At the DFT (PBEsol) level, the silver zinc vanadium oxide AgZnVO$_{4}$ [I$\bar{4}$, tetragonal] (remark: doubtful) shows a m$_{h}$* (harmonic average over directions) of 5.122 m_e.
According to HSE06 hybrid DFT, the lanthanum gold arsenide LaAuAs [P6$_{3}$/mmc, hexagonal] has a computed bandgap energy of 0.00 eV.